| compound | system | functional | remark | barrier to hop into a neighbouring Cu vacancy [eV] |
|---|---|---|---|---|
| amorphous Cu50Ta50 with one Cu atom replaced by La | mean across local environments, one per site | PBEsol on r²SCAN geometries | not checked against measurements; a learned potential made the glass; only 1 site gave a value; sites were chosen for an easy hop of the host's atom | 0.23 |